Simulation summary

According to hybrid DFT (HSE06), 2H-AlP has a calculated Eg of 2.7 eV. As measured, AlP (F-43m) has a band gap of 2.45 eV (300 K, indirect).